r²SCAN+SOC predicts that boron at a substitutional site (BGe) (site 2 of 2) in R8 germanium (1 in 32) has a density of states within about 0.4 eV of the Fermi level of 0.105 states/eV per atom. GGA-PBEsol predicts that ordered Zr0.25Ti0.75Si2 [C222] has a density of states within about 0.4 eV of the Fermi level of 0.347 states/eV per atom.